* BAs (F-43m), Fe migration by the interstitial mechanism, zinc-blende, charge 0, unpaired electrons: 2: r2SCAN 3D migration barrier 2.07 eV
* zinc-blende ZnSe, migration of the Ga interstitial, singly positive: RPA+ on r2SCAN's orbitals (remark: this method missed its lab check) 3D migration barrier 0.68 eV
* HfO2, F migration by the interstitial mechanism, monoclinic, charge -1: HSE06 (remark: this method missed its lab check) migration energy barrier Em within the (1 0 0) plane 1.48 eV
* 3C-SiC, migration of the P interstitial, singly positive, unpaired electrons: 2: r2SCAN (remark: If the spin changes on the way, to 0 unpaired electrons, the barrier in HSE06 could be as low as 2.20 eV; this method missed its lab check) 3D migration barrier 2.35 eV
* α-quartz GeO2, migration of the Na interstitial, singly positive: HSE06 (remark: 1 of the search's elastic bands or relaxations gave no result, which could hide a lower path) [0 0 1] migration barrier 0.08 eV
* zinc-blende BN, diffusion of B-site Si via B vacancies, doubly negative: CCSD(T) embedded in RPA+ (remark: this method missed its lab check) 3D migration barrier 3.93 eV
* diamond-cubic Ge, migration of the Si interstitial, net charge 0: HSE06 3D migration barrier 0.63 eV
* zinc-blende ZnTe, migration of the Ag interstitial, singly positive: r2SCAN 3D migration barrier 0.25 eV
* diamond-cubic C, migration of the As interstitial, singly negative: r2SCAN (remark: The program warned of excitonic_instability at the lowest form or on the highest hop, so an electronic state may not be the lowest; At the highest saddle the closed shell isn't the lowest electronic state; If the spin changes on the way, to 2 unpaired electrons, the barrier in r2SCAN could be as low as 7.31 eV; If the spin changes on the way, to 2 unpaired electrons, the barrier in HSE06 could be as low as 7.57 eV) 3D migration barrier 8.02 eV
* bixbyite In2O3, migration of the W interstitial, net charge +6: r2SCAN (remark: r2SCAN's barrier changed by -1.14 eV from the smaller supercell to the larger, so it may not be converged in the cell's size; In r2SCAN a form with the displaced host atom further from the guest, or the host further rearranged, lies up to 1.2 eV below the lowest compact form; this method missed its lab check) 3D migration barrier 1.99 eV
* wurtzite BeO, diffusion of Be-site Ti via Be vacancies, net charge 0: r2SCAN 2D migration barrier in the (0 0 1) plane 2.40 eV, peak energy of the highest guest-atom jump 0.66 eV, migration barrier ΔEm in all three dimensions (upper limit) 2.72 eV
* Si2N2O, Mg migration by the interstitial mechanism, orthorhombic, charge +2: RPA+ on r2SCAN's orbitals (remark: this method missed its lab check) [0 0 1] migration barrier 0.72 eV
* wurtzite ZnO, diffusion of Zn-site Ga via Zn vacancies, singly negative: r2SCAN (remark: this method missed its lab check) migration energy barrier Em within the (0 0 1) plane 1.45 eV
* Rh (Fm-3m), Ag migration by the vacancy mechanism, fcc, on Rh's site, paired with a vacancy of Rh: r2SCAN 3D migration barrier 1.88 eV, peak energy of the highest guest-atom jump 1.05 eV, diffusional activation energy 3.51 eV, monovacancy formation energy 1.81 eV, solute–vacancy binding energy Eb (Eb > 0 for attraction) 0.18 eV
* hexagonal La2O3, migration of the F interstitial, singly negative: HSE06 2D migration barrier in the (0 0 1) plane 0.94 eV
* diamond-cubic Si, diffusion of Si-site In via Si vacancies, net charge 0, unpaired electrons: 1: r2SCAN (remark: this method missed its lab check) 3D migration barrier 2.35 eV
* β-Ga2O3, migration of the P interstitial, net charge +5: HSE06 (remark: In r2SCAN a form with the displaced host atom further from the guest, or the host further rearranged, lies up to 0.2 eV below the lowest compact form) [0 1 0] migration barrier 2.33 eV
* GaAs (F-43m), Si migration by the interstitial mechanism, zinc-blende, charge +2: r2SCAN 3D migration barrier 1.01 eV
* corundum Al2O3, migration of the N interstitial, triply negative: r2SCAN (remark: this method missed its lab check) 3D migration barrier 2.48 eV
* SnO (P4/nmm), Be migration by the interstitial mechanism, tetragonal, charge +2: HSE06 2D migration barrier in the (0 0 1) plane 0.95 eV
* rock-salt MgO, diffusion of Mg-site Cd via Mg vacancies, doubly negative: HSE06 3D migration barrier 2.02 eV, peak energy of the highest guest-atom jump 1.50 eV
* zinc-blende GaP, migration of the B interstitial, singly positive: CCSD(T) embedded in RPA+ 3D migration barrier 0.77 eV
* garnet Y3Al5O12, diffusion of O-site N via O vacancies, singly positive: CCSD(T) embedded in RPA+ (remark: this method missed its lab check) 3D migration barrier 1.52 eV
* CaF2 (Fm-3m), Sc migration by the vacancy mechanism, fluorite-type, on Ca's site, paired with a vacancy of Ca, charge -1: r2SCAN 3D migration barrier 2.22 eV, peak energy of the highest guest-atom jump 2.22 eV